Calculated properties

crystal, symmetry, theory, result
C9H7BrCuN3O2, P-1, r2SCAN+rVV10, nearest neighbours (Cu–Br) 2.34 Å
TlBa4Bi3O12, C2/m, r²SCAN, nearest neighbours (Bi–O) 2.12 Å; nearest neighbours (Tl–O) 2.25 Å; nearest neighbours (Ba–O) 2.68 Å